According to SCAN, AuIn [P3m1] has a density of electronic states g(E) within roughly 0.2 eV on either side of the Fermi level of 0.360 states/eV per atom and a mean Fermi velocity ⟨vF⟩ of 9.316 10⁵ m/s.
At the optB88-vdW level, Ni2GeSi [Pmn21] (+2% biaxial strain in the (010) plane) shows a density of electronic states g(E) within roughly 0.2 eV on either side of the Fermi level of 0.334 states/eV per atom.
According to LDA, MnNi3 [P-6m2] has a density of electronic states g(E) within roughly 0.2 eV on either side of the Fermi level of 1.656 states/eV per atom, a mean Fermi velocity ⟨vF⟩ of 2.237 10⁵ m/s, a degree of spin polarisation around EF of -19.16 % and a maximum local spin moment of 0.381 Bohr magnetons. Experimentally, MnNi3 (Pm-3m) has an ordered moment of 3.2 μB (for Mn, ordered alloy).
At the LDA level, PbZnTe2 [R-3m] (on the lattice of PbCdTe2) (remark: doubtful) shows a density of electronic states g(E) within roughly 0.2 eV on either side of the Fermi level of 0.153 states/eV per atom.
At the GGA-PBEsol level, simple cubic tin shows a density of electronic states g(E) within roughly 0.2 eV on either side of the Fermi level of 0.558 states/eV per atom, a mean Fermi velocity ⟨vF⟩ of 13.34 10⁵ m/s, an arithmetic mean of the Voigt and Reuss shear moduli of 14.80 GPa, a polycrystalline Young's modulus (Hill) of 40.72 GPa, a C11 of 123.5 GPa and a C12 of 20.41 GPa. In experiments on Sn (tetragonal, I41/amd), the shear modulus is 20.4 GPa (polycrystal). In experiments on Sn (β, I41/amd), the Young's modulus is 50 GPa.
At the r²SCAN level, Hf4TiC5 [Immm] (+0.8% biaxial strain in the (100) plane) shows a density of electronic states g(E) within roughly 0.2 eV on either side of the Fermi level of 0.123 states/eV per atom, a strain energy Es of 2.699 meV per atom and an average in-plane stress (tensile positive) of 4.540 GPa.
At the GGA-PBEsol level, Li3SeS2 [P4/mmm] (at 10 GPa) shows a density of electronic states g(E) within roughly 0.2 eV on either side of the Fermi level of 0.249 states/eV per atom.
At the r²SCAN level, Ti4V2CN [P-3m1] shows a density of electronic states g(E) within roughly 0.2 eV on either side of the Fermi level of 1.050 states/eV per atom.
At the LDA (VWN) level, Fe4Co3Ni [I4/mmm] shows a density of electronic states g(E) within roughly 0.2 eV on either side of the Fermi level of 1.157 states/eV per atom, a degree of spin polarisation around EF of -72.52 % and a maximum local spin moment of 2.717 Bohr magnetons.
According to PBE+D3(BJ), ZnNS3 [C2/m] (remark: doubtful) has a density of electronic states g(E) within roughly 0.2 eV on either side of the Fermi level of 0.146 states/eV per atom.
At the GGA-PBEsol level, Li6CS [P-6m2] (-1.5% biaxial strain in the (0001) plane) shows a density of electronic states g(E) within roughly 0.2 eV on either side of the Fermi level of 0.110 states/eV per atom.
According to r²SCAN, Sn3Sb2 [Pn-3m] (+2% biaxial strain in the (001) plane) (remark: doubtful: the k-mesh, or the interpolation on it, may be too coarse) has a density of electronic states g(E) within roughly 0.2 eV on either side of the Fermi level of 0.360 states/eV per atom.
At the GGA-PBEsol level, Ti2CuAl [Pmmm] shows a density of electronic states g(E) within roughly 0.2 eV on either side of the Fermi level of 0.961 states/eV per atom.
According to GGA-PBE, LiPbN [P42/mmc] (at 4.5 GPa) has a density of electronic states g(E) within roughly 0.2 eV on either side of the Fermi level of 0.242 states/eV per atom.
According to rev-vdW-DF2, WTaS4 [P-6m2] has a density of electronic states g(E) within roughly 0.2 eV on either side of the Fermi level of 0.393 states/eV per atom.
At the RPBE level, fcc silver shows a density of electronic states g(E) within roughly 0.2 eV on either side of the Fermi level of 0.283 states/eV per atom, a mean Fermi velocity ⟨vF⟩ of 13.76 10⁵ m/s, an arithmetic mean of the Voigt and Reuss shear moduli of 23.42 GPa, a polycrystalline Young's modulus (Hill) of 63.58 GPa, a C11 of 91.28 GPa and a C12 of 65.91 GPa. Experiment gives Ag (Fm-3m) a shear modulus of 28 GPa (single crystal), a Young's modulus of 78 GPa (approximate), a C11 of 119 GPa (single crystal) and a C12 of 97.3 GPa.